DFT results

## barium strontium oxide BaSr3O3 in Imm2, +1% (001) biaxial strain, out-of-plane dimension fixed
r2SCAN meta-GGA results
electron effective mass: 0.32 m₀

## ordered In0.5Al1.5S0.5Te2.5 in Cm
r2SCAN meta-GGA results
electron effective mass: 0.32 m₀

## C6H5NO3 in P21/m, at 2 gigapascals
DFT-LDA results
electron effective mass: 1.89 m₀

## Mg2MoO5 in Cmcm, at 15 GPa
GLLB-SC results
electron effective mass: 1.53 m₀